Simulation summary

* CsRb2MoCl6 in Pmmn: r2SCAN+U+rVV10 computed least direct gap 3.77 eV
* Rh2HfAl in I4/mmm: r²SCAN reflectance (450 nm) 36 %, reflectance (550 nm) 44 %, reflectance (633 nm) 54 %, reflectance (650 nm) 56 %
* IrSi2V2 in P4/mbm: r²SCAN states at the Fermi level per eV per atom of its element (V 3d) 0.72, states at the Fermi level per eV per atom of its element (Ir 5d) 0.18, states at the Fermi level per eV per atom of its element (Si 3p) 0.049
* CeN4ThTi in Cmcm: r²SCAN electron mass (along a) 2.0 m_e, electron mass (along c) 2.5 m_e, electron mass (along b) 3.7 m_e
* Ba3Cu2O5S2Sc2 in I4/mmm: r²SCAN formation energy -2.64 eV per atom
* AuNiSe4 in P2/m: r²SCAN mean Bader basin volume (Ni) 11.2 Å³, mean Bader basin volume (Au) 22.4 Å³, mean Bader basin volume (Se) 24.0 Å³
* KLaSe2 in R-3m: r2SCAN+rVV10 mean Bader basin volume (K) 21.8 Å³, mean Bader basin volume (La) 22.4 Å³, mean Bader basin volume (Se) 41.5 Å³
* C10H11N3O2S in Cc: r2SCAN+rVV10 energy above hull 223 meV/atom, cohesive energy 4.83 eV/atom, density 1.51 g/cm³
* AlBaBiS4 in P21/m: r2SCAN+rVV10 electrons per atom (filled shells, Ba 5p) 6.0, band centre from the valence band top (filled shells, Ba 5p) -12.14 eV, electrons per atom (filled shells, Bi 6s) 2.0, band centre from the valence band top (filled shells, Bi 6s) -9.68 eV, electrons per atom (filled shells, Bi 6p) 2.1, electrons per atom (filled shells, Al 3p) 1.7
* KNaNb2O6 in Pm: r²SCAN formation energy -2.75 eV per atom
* ScHf5Ru4 in P4/mmm: r²SCAN formation energy -0.64 eV per atom
* Hf4TaZn3 in P4/mmm: r²SCAN states at the Fermi level per eV per atom of its element (Hf 5d) 0.80, states at the Fermi level per eV per atom of its element (Ta 5d) 0.92, states at the Fermi level per eV per atom of its element (Zn 3d) 0.015